EAM (force field) predicts that Ni7Al (space group I4/mmm) (remark: without LO-TO splitting) has a top zone-centre optical mode of 362 1/cm.

PET-OMat-S (machine-learned potential) gives TaAuAl (space group P4/nmm) a minimum optical phonon frequency ω$_{min}$ at the Γ point (imaginary modes negative) of 59.16 1/cm.

HSE06 hybrid DFT predicts that Y3PtNi2 (space group P4/mmm) has a minimum optical phonon frequency ω$_{min}$ at the Γ point (imaginary modes negative) of 52.37 1/cm.

r²SCAN+SOC gives Mg$_{2}$Zn$_{4}$Se$_{5}$Te (space group P3) a ΔE$_{f}$ of -0.98 eV per atom.

r2SCAN meta-GGA gives Al$_{4}$InNPAs$_{3}$ (space group Cm) a ΔE$_{f}$ of -0.62 eV per atom.

r2SCAN meta-GGA predicts that Sn$_{2}$OFBr (space group Cmme) (remark: doubtful: the cell's symmetry or starting geometry may have kept it from a lower structure) has a calculated minimum direct band gap of 2.232 eV.

DFT-LDA gives VCu (space group Cmmm) (using the VIr cell parameters) a density of electronic states g(E) within roughly 0.2 eV on either side of the Fermi level of 1.299 states/eV per atom and a ⟨v$_{F}$⟩ of 1.933 10⁵ m/s.

DFT (PBEsol) predicts that AlBP$_{2}$ (space group P3m1) (+1% uniaxial strain parallel to [1-100]) has a V/N of 15.9 Å3/atom.

HSE12 predicts that Cr$_{3}$Rh (space group Pm-3m) has a minimum optical phonon frequency ω$_{min}$ at the Γ point (imaginary modes negative) of 180.8 1/cm.

DFT (PBEsol) gives palladinite (PdO) a shear modulus (VRH average) of 35.88 GPa, an E$_{Hill}$ of 101.0 GPa, an elastic stiffness coefficient c$_{11}$ of 239.0 GPa, an elastic stiffness coefficient c$_{12}$ of 109.7 GPa, an elastic stiffness coefficient c$_{13}$ of 172.2 GPa and an elastic stiffness coefficient c$_{33}$ of 347.7 GPa.

MS0 predicts that Sc$_{2}$AlIn (space group Fm-3m) has a density of electronic states g(E) within roughly 0.2 eV on either side of the Fermi level of 0.483 states/eV per atom and a ⟨v$_{F}$⟩ of 3.164 10⁵ m/s.

HSE06 hybrid DFT gives MgBeZn$_{2}$S$_{4}$ (space group R3m) a calculated bandgap of 3.94 eV.